Simulation summary

Compound, Symmetry, Case, Functional, Remark, Work function [eV]
La3BiS2(11-20) surface, P-3m1, 6.4 Å film, HSE06, -, 2.85
Ta3V(110) surface, Fm-3m, 4.5 Å film, LDA, -, 4.34
ScSnO2(11-20) surface, R-3m, 9.6 Å film, PBEsol, -, 3.49
PtZnIn, -, "film with its surfaces parallel to the (110) planes, about 11 Å thick, with Ga for the outermost In", HISS, "doubtful: the k-mesh, or the interpolation on it, may be too coarse", 4.36
Pt2AgZn2(100) surface, P4/mbm, 11.0 Å film, r2SCAN, -, 4.69
ScHfIr2(110) surface, P4/mmm, 6.6 Å film, PBEsol, -, 4.36
ScZrRuGa(110) surface, P4mm, 6.9 Å film, rev-vdW-DF2, -, 4.30
MgTi2C(11-20) surface, R3m, 6.1 Å film, LDA, -, 3.32